DFT results

The band of the C-C stretch of CH bonded to two C and Ru (mixed with the bend of CH bonded to two C and Ru; the higher in wavenumber of 2 such; one mode per cell) at the reacting site after the step O-H* + Ru(EtCp)(dmpd) → O-Ru(EtCp)* + Hdmpd (dmpd = 2,4-dimethylpentadienyl) on α-cristobalite SiO2(101) slab bearing 4.9 single silanols (≡Si-OH) per square nanometer of surface (supercell cross-section 1.6 nm²) was studied in rev-vdW-DF2 (remark: the product may have lower forms), where its mean length of the stretching bonds equals 1.443 Å.
Within DFT-PBEsol, the band of the antisymmetric Si-H stretch of SiH3 bonded to Ge (2 modes per cell) at the reacting site after the step SiH3Cl(g) → SiH3* + Cl* (at neighbouring atoms of two dimers in one row (bare Ge and bare Ge)) on Si(001)-2×1 with adsorbed H on all spectator sites (supercell cross-section 2.4 nm²) (remark: the product may have lower forms) is found to have a mean length of the stretching bonds of 1.497 Å.
Within r2SCAN+rVV10, the band of the Hf-O stretch of OH bonded to two Hf (mixed with the skeletal bend at Hf bonded to three Cl and three O; one mode per cell) at the reacting site after the step O-H* + HfCl4 → O-HfCl3* + HCl on hydroxylated monoclinic HfO2(-111), with 2.3 terminal OH and 2.3 bridging OH per nm² (1.3 nm² cell) (remark: the product may have lower forms) is found to have a mean length of the stretching bonds of 2.146 Å and a Cartesian force constant between the bond's two atoms (along the bond) of 6.4 eV/Å².
Within DFT-PBEsol, the band of the Si-Cl stretch of Cl bonded to Si (mixed with the torsion of NH2 bonded to Si; skeletal bend at Si bonded to two C, Cl and N; one mode per cell) at the reacting site after the step N-H* + SiMe3Cl → N-SiMe2Cl* + CH4 on β-Si3N4(0001) with 6.0 NH2 and 6.0 NH per nm² (1.5 nm² cell) (remark: the product may have lower forms) is found to have a mean length of the stretching bonds of 2.113 Å.